Computed values

one-electron reduction of [VOF(OH)(H2O)3]⁺ to [VOF(OH)(H2O)3] in aqueous solution by r2SCAN-D4/SMD//B3LYP-D4 with 12 explicit outer waters (remark: the method's mean absolute error on like measurements is 0.30 V; a structure keeps a stray imaginary mode) → standard reduction potential vs SHE 0.42 V
a single Bi adatom on Cu(100) by r2SCAN+rVV10 → distance to the nearest Cu atom (at its lowest site) 2.63 Å, height above the clean surface's outermost atom (at its lowest site) 1.93 Å, Bader charge (at its lowest site) 0.07 e, magnitude of its Hirshfeld spin moment (at its lowest site) 0.00 μB
cassiterite (stannic oxide), missing Sn atom, net magnetization 2 μB (q = -2), 1 μB (q = -3) by HSE06 (remark: one charge is never the lowest (negative U)) → mass-weighted displacement ΔQ between the charge states (-2/-3) 3.06 amu^½ Å, largest displacement of an atom between the charge states (-2/-3) 0.21 Å
rutile GeO2 in P42/mnm, As on Ge's site, charge 0, spin 1/2, about D2h symmetry, nucleus: O with 3 Ge at 1.87 to 1.91 Å, 4.42 Å from the atom with the most spin, mean of 8 alike by HSE06 (remark: this charge is never the stable one) → net p spin on the atom (in its PAW sphere) 0.004 electrons
β-silicon nitride in P63/m, hexagonal, B substitutional on Si, charge state 0, 1 unpaired electron, isotropic average by HSE06 (partly with r2SCAN force constants) + T-matrix and Boltzmann transport (remark: the same calculation in r2SCAN missed its lab check; leaves out scattering by the defect's spin or reorientation; this method makes the pure crystal's conductivity far too high; a defect's relative effect may be much too large) → threshold defect concentration (lowering the lattice thermal conductivity at 300 K by 10%) 2.3e+19 cm⁻³, threshold defect concentration (lowering the lattice thermal conductivity at 300 K by 50%) 4.3e+20 cm⁻³
freestanding Hf0.5Zr0.5O2 membrane with (111) faces and 8 cation layers, derived from the centrosymmetric Pbcn polymorph, 4.9 x 5.7 x 5.2 Å reference cell for hkl, interleaved Hf and Zr planes, uncovered surfaces by r2SCAN+rVV10 (remark: the same calculation in HSE06 missed its lab check; it may have no barrier to the lower form; only metastable; the k-mesh can miss a band edge) → ionisation energy (from the bulk band edge, face with the higher vacuum level) 7.87 eV, ionisation energy (from the bulk band edge, face with the lower vacuum level) 7.62 eV
diamond cubic silicon in Fd-3m, cubic, S–Pt complex (S(Si)–Pt(Si)), charge -2, atom: Si with 1 S at 2.10 Å, 2 Si at 2.34 to 2.35 Å and 1 Pt at 2.41 Å, 2.1 Å from the defect by HSE06 ΔSCF on r2SCAN geometries (remark: such values missed their lab check; one k-point can split like atoms by about 0.3 eV; the frozen core may make Si's shifts 10 to 20% too large) → core-level Si 2p binding-energy shift (relative to the perfect crystal) -0.39 eV
borophosphosilicate glass (BPSG) with 3 B and 2 P atoms per 14 Si atoms (Si28B6P4O75 cell), reaction P-O + H2S → P-SH + H-O of one molecule with one P-O bond, for one 1.59 Å bond taken as typical, with O (linking 1 P and 1 Si at 129°) displaced from the attacked P (4-fold coordinated by O) by r2SCAN+rVV10 (remark: the glass is a bond-switching model; other bonds change too; the highest of 2 saddles; a higher saddle may lie on the way) → zero-point correction to the transition-state energy (relative to the free gas and the empty glass) 0.11 eV
wurtzite aluminum nitride in P63mc, hexagonal, vacancy–Be complex (v(N)–Be(Al)), net magnetization 0 μB (q = +2), 1 μB (q = +1) by DD-r2SCAN → transition level above valence band (+2/+1) 2.05 eV, transition level below conduction band (+2/+1) 4.60 eV
additional C atom in a-Ir45Ta55, in one cell, at the highest saddle of the easiest endless path, with nearby atoms Ir 1.99, Ta 2.06, Ta 2.12 Å away by r²SCAN (remark: a learned potential made the glass) → imaginary vibrational frequency of C in the fixed host (lowest of three modes) 238 cm⁻¹, vibrational frequency of C in the fixed host (middle of three modes) 473 cm⁻¹, vibrational frequency of C in the fixed host (highest of three modes) 750 cm⁻¹
solid Pb(C14H23)2 (C14H23 has SMILES CC(C)c1cc(C(C)C)c(C(C)C)[cH-]1), molecular solid, P-1, 1 f.u. per primitive cell by r2SCAN+rVV10//rev-vdW-DF2 (remark: the same calculation in rev-vdW-DF2 missed its lab check on differences between like compounds; melting and decomposition are ignored; a very soft mode may overstate the entropy and pressure) → log10 of the vapor pressure in Pa (25 °C) -6.6, log10 of the vapor pressure in Pa (125 °C) 0.2, log10 of the vapor pressure in Pa (175 °C) 2.4, log10 of the vapor pressure in Pa (225 °C) 4.2, sublimation temperature at a vapor pressure of 1 Torr 441 K
3.3 HBr nm⁻² on initially bare hexagonal La2O3(0001), removal of one surface atom as H2O(g), surface unit cell of 1.20 nm² by HSE06//r2SCAN+rVV10 (remark: not checked against measurements; a rebuilt layer, which a real surface needn't reach; an upper bound) → removal energy (at the easiest site found, with any ligands taken from the surface) 2.46 eV
adsorbate-free cubic-phase TaN(100) with structural distortion, C atom (bonded to H, 2 C and Zr; one of 5 alike) of intact adsorbed ZrCp(NMe2)3, θ = 0.65 nm⁻² by r2SCAN+rVV10 (remark: the thin slab distorts; the surface is metastable, as it has a lower form) → bond length C-H 1.08 Å, bond length C-C 1.41 Å, bond length C-Zr 2.70 Å, height above the adsorbate-free surface's top heavy atom 4.7 Å
OH-terminated amorphous SiO2 (4.1 OH nm⁻²), band of the Mo-Cl stretch of Cl bonded to Mo (one mode per cell) at the reacting site before the step O-H* + (O)2MoCl3* → (O)3MoCl2* + HCl (earlier: MoCl5 binds at O-H and loses Cl as HCl, then the grafted group loses Cl as HCl to another O-H), 1.5 nm² supercell by rev-vdW-DF2 (remark: such values missed their lab check in r2SCAN+rVV10; one small patch, and a learned potential made the glass; less sure, as it couples to atoms that were held) → harmonic wavenumber 414 cm-1
monoclinic hafnia in P21/c, monoclinic, Ca–C complex (Ca(Hf)–C(O)), charge 0, spin 1, on the O site with 3 Hf at a mean 2.08 Å, about C1 symmetry, nucleus: C with 1 O at 1.33 Å, 3 Hf at 2.34 to 2.75 Å and 1 Ca at 2.42 Å, part of the defect and with the most spin by r2SCAN on HSE06 geometries → net spin on the atom (in its Voronoi cell) 1.238 electrons
single Ti adatom on Au(111) with both in-plane lattice constants reduced by 1.5% by r2SCAN+rVV10 (remark: the adatom is metastable, as it's lower once it enters or rearranges the surface) → distance to the nearest Au atom (at its lowest site) 2.55 Å, height above the clean surface's outermost atom (at its lowest site) 1.89 Å, Bader charge (at its lowest site) 1.24 e, magnitude of its Hirshfeld spin moment (at its lowest site) 1.81 μB
C interface diffusion at the Cu(111) ∥ α-quartz SiO2(0001) CSL interface (O-terminated), domain-matched at 4:1 surface unit cells, 0° twist, SiO2 carrying strains of 2.8% and 2.8% by RPBE (remark: the same calculation in r2SCAN missed its lab check; an idealized interface) → energy of the substitutional C above the most stable state of C there 0.00 eV, energy of the interstitial C above the most stable state of C there 0.48 eV
palladium silicide (Pd2Si) in P-62m, hexagonal, Cd substitutional on Si, lowest-energy inequivalent site, rich limits bounded by the elemental phases or spontaneous vacancy formation, competing compounds not considered by r²SCAN (remark: not checked against measurements) → solution energy (Pd-rich, Cd from bulk Cd) -1.11 eV, solution energy (Si-rich, Cd from bulk Cd) 0.97 eV
substitutional F at the O site in a-InGaZnO with In:Ga:Zn = 1:3:6, original O-site coordination: 1 Ga + 3 Zn at 1.83, 1.94, 1.94 and 2.40 Å, respectively by HISS (remark: a learned potential made the glass; not checked against measurements; one site in one model; one of its charges may have a lower form) → transition level below conduction band (+1/-1) -0.29 eV
(001) superlattice composed of the perovskites SrTiO3 and LaScO3, cation planes per layer: 1/1, stress: zero, SG Pc by DD-PBE0 on r2SCAN+rVV10 geometries (remark: not checked against measurements) → calculated band gap 3.96 eV
amorphous SiOₓ with x = 1.75 (modelled as Si40O70), reaction Si-Si + H2 → Si-H + H-Si of one molecule with one Si-Si bond, mean over 2 typical bonds by r2SCAN on r2SCAN+rVV10 geometries (remark: barely checked against measurements; the glass is a bond-switching model; probably about 0.2 eV too low, to judge by coupled cluster on molecules; many such bonds gave no path) → transition-state energy (relative to the free gas and the empty glass) 2.57 eV, activation barrier (from the molecule's lowest state beside the bond) 2.58 eV
aluminum (Al) in Fm-3m, cubic, pair of substitutional silicon (replacing aluminum) and interstitial hydrogen atoms, 108-site cell, 1.91 Å separation, no common host neighbours, H with 3 Al neighbours by RPBE on rescaled r2SCAN geometries (remark: not checked against measurements) → binding energy (positive if they attract) -0.053 eV
clean a-Al2O3 slab, F atom (in F5W; bonded to W, and to Al of the surface; F-W 2.12 Å, F-surface Al 1.78 Å) of reacted WF6 (split into F5W (on Al and O) and F (on Al)), θ = 0.90 nm⁻² by r2SCAN on r2SCAN+rVV10 geometries (remark: one small patch, and a learned potential made the glass; other products may be lower) → Bader charge of F (ground state) -0.76 e
amorphous Ga-Zn oxide (Ga:Zn = 1:5), O atom (bonded to 3 Zn; 2.77 Å from the defect) at interstitial H (charge -1; as a hydroxyl; nearest metals Zn at 2.5 Å, Zn at 2.5 Å, Zn at 3.3 Å, Zn at 3.4 Å and Zn at 3.6 Å) by r²SCAN (remark: not checked against measurements; a learned potential made the glass; it may ionize in a larger cell; metals trap two of the electrons, and in HSE06 such forms are almost never as stable as charge +1; without the cell's charged background, about 0.2 eV higher per unit of positive charge; with the core hole its sign may differ) → initial-state O 1s binding-energy shift (relative to its element's mean in the defect-free film) -0.45 eV, initial-state O 1s binding-energy shift (relative to the same atom without the defect) 0.06 eV
clean Ni(111), ordered monolayer of the alkyne C20H38 (R-C≡CH → RCC* + ½ H2, R = octadecyl), 4.81 molecules/nm², 1 per cell by r2SCAN+rVV10 on rev-vdW-DF2 geometries (remark: this kind of calculation missed its lab check; such changes were mostly too negative) → change in work function on coating -1.27 eV
a bilayer of GaSe-type Ga2SSe (S-Ga-Ga-Se from the bottom) on H-MoTe2 in AbA BccB stacking, sites lettered from the bottom, anions in capitals, strained to a common lattice by HSE06 on r2SCAN+rVV10 geometries (remark: not checked against measurements) → calculated band gap 1.35 eV
a Mo vacancy near the interface of amorphous HfO2 on monolayer MoS2, 3.0 Å into the monolayer MoS2 from interface 1, at a site bonded to 6 S by r2SCAN+rVV10 (remark: one site in one model; shallow levels aren't counted; includes a wider rearrangement of the stack; the carrier is trapped on other atoms nearby) → stable charge with the Fermi level at the VBM of monolayer MoS2 4 e, stable charge with the Fermi level at the CBM of monolayer MoS2 -2 e
calcium fluoride (CaF2) in Fm-3m, cubic, F–vacancy complex (F(i)–v(Ca)), ground-state structure at each charge state q by r²SCAN (remark: the supercell may bias an open shell's anisotropy; not checked against measurements) → slope of the formation energy with tensile biaxial strain in the (001) plane (charge -2, Fermi level at the valence band top) -165 meV/%, slope of the formation energy with tensile strain under uniaxial stress along [110] (charge -2, Fermi level at the valence band top, minimum over orientations) -63 meV/%, slope of the formation energy with tensile strain under uniaxial stress along [110] (charge -2, Fermi level at the valence band top, maximum over orientations) -24 meV/%
OH-terminated amorphous InGaZnO4 (6.9 OH nm⁻²), band of the bend of OH bonded to Ga (mixed with the bend of OH bonded to two Zn; one mode per cell) at the reacting site before the step O-SiH2(NEt2)* + H2O → O-SiH2(OH)* + HNEt2 (earlier: SiH2(NEt2)2 binds at O-H and loses NEt2 as HNEt2), 1.2 nm² supercell by PBEsol (remark: not checked against measurements; one small patch, and a learned potential made the glass; rough, from few k-points) → infrared intensity (per cell, summed over both in-plane directions) 86 km/mol
ZrO2 on SiO2 (both amorphous), O atom (bonded to 3 Zr at 2.00 to 2.24 Å; 3.5 Å from the defect's centre; 4.4 Å into the amorphous ZrO2 from the interface) at interstitial H (charge -1; 3.1 Å into the amorphous ZrO2 from the interface) in a stack by r2SCAN ΔSCF on HSE06 geometries (remark: atoms' shifts narrowly missed their lab check; one small model of the interface) → core-level O 1s binding-energy shift (relative to the mean line inside the amorphous ZrO2 without the defect) -0.57 eV
H elimination from adsorbed SiH3Cl to adsorbed SiH2Cl on Si-terminated RhSi(011) (MnP-type, lattice axes b < a < c) carrying 8.8 Cl/nm², 1.58 nm² surface supercell by harmonic transition-state theory on RPBE//rev-vdW-DF2 → log10 of the reaction probability per collision from the gas (300 °C, if the layer doesn't block it) -19.9
m-zirconium dioxide, Nb–La complex (Nb(Zr)–La(Zr)), charge +1, spin 1/2, about C1 symmetry, nucleus: Zr with 7 O at 2.03 to 2.26 Å, 2.26 Å from the atom with the most spin by r2SCAN on HSE06 geometries (remark: a lower, rearranged state exists; the isotropic part lacks core polarization; in a test radical the isotropic part was over 25% off the all-electron value) → axial ⁹¹Zr hyperfine coupling b (A∥ = a + 2b) 0.24 MHz